LaScRh2Te2 [P-4m2] by PBEsol => electron band mass 0.44 m_0
MgCdZnHgTe4 [Pmm2] by AM05 => electron band mass 0.07 m_0
SiGe [P3m1] by revTPSS => electron band mass 0.27 m_0
C2H8ClNOGe [P-1] by LDA => electron band mass 1.11 m_0
C6ClI2N3O6 [C2] by rVV10 => electron band mass 5.12 m_0
Ge [P43212], (001)-plane biaxial strain: +1% by GFN1-xTB (tight binding) => electron band mass 0.10 m_0; vs experimental value: unstrained Ge (Fd-3m): electron mass = 0.082 m_e (light electrons (smaller of two masses))
CsKNH5 [Cm] by r2SCAN => electron band mass 1.00 m_0
GaAl2P3 [Cc], +1% uniaxial strain parallel to [100] by HSE06 => electron band mass 0.33 m_0
Ca2AuO2Cl [R-3m], +2% (0001) biaxial strain, out-of-plane dimension fixed by PBEsol => electron band mass 0.57 m_0
Sn3Pb3Se5Te [P4mm] by r2SCAN => electron band mass 0.69 m_0
In3Sc2N5 [C2/m], +2% uniaxial strain parallel to [001] by AK13 => electron band mass 0.22 m_0
TlNiAlF6 [P312], (0001)-plane biaxial strain: +2.4% by mBJ => electron band mass 6.55 m_0
Cd3BeS2Te2 [Pm], (001)-plane biaxial strain: -0.75% by r2SCAN => electron band mass 0.17 m_0
Al4As3Sb [I212121] by r2SCAN+rVV10 => electron band mass 0.32 m_0
ThZrTiO6 [Cm] by PBEsol (remark: doubtful: two programs disagree under PBEsol) => electron band mass 2.72 m_0
TiSnPtSe6 [Cm] by mBEEF (remark: doubtful) => electron band mass 1.49 m_0
Cd3MnTe4 [R3m] by PBEsol => electron band mass 0.05 m_0
AgScF4 [P4/mmm] by PBEsol => electron band mass 0.60 m_0
Li2ZnSiO4 [C2/m] by GAM => electron band mass 0.44 m_0
Cd2Pb2SeTe3 [Amm2] by SOGGA => electron band mass 0.27 m_0
2H-ScCuO2 by HLE17 => electron band mass 1.56 m_0
BaAg2SiO3Se [Cmm2], (100)-plane biaxial strain: -1% by PBEsol => electron band mass 0.31 m_0
Na2SiMoN4 [I-4] by HSE06 => electron band mass 1.66 m_0
Be2Mg3Se2Te3 [R3m] by r2SCAN+rVV10 => electron band mass 0.25 m_0